Computed values

orthorhombic Lu2O3 (space group Pnma)
functional: PBEsol
highest zone-centre vibration of the computed cell: 613.9 cm⁻¹

trigonal HfSnS4 (space group P-3m1), +1.5% biaxial strain in the (0001) plane
functional: HSE06+D3(BJ)
calculated smallest direct gap: 2.627 eV

tetragonal LaNiPdAs2 (space group I-4m2), +0.5% biaxial strain in the (110) plane
functional: LDA
calculated band gap: 0.00 eV

rhombohedral HgBe3S3Se (space group R3m), +2% uniaxial strain along [11-20], other dimensions held
functional: vdW-DF2
calculated smallest direct gap: 0.845 eV